amorphous InGaZnO4 with a low mass density of 4.75 g cm⁻³, Ga atom (bonded to 4 O; 3.65 Å from the defect) at an O vacancy (charge 0; the missing O was bonded to 2 In, 1 Ga and 1 Zn; nearest metals Ga at 2.0 Å, Zn at 2.5 Å, In at 2.6 Å, In at 2.9 Å and Zn at 3.3 Å) by HSE06 on r²SCAN geometries (remark: such values missed their lab check; a learned potential made the glass; the sign means little, as η is near 1) -> ⁷¹Ga quadrupole coupling C_Q (eQV_zz/h) 20.7 MHz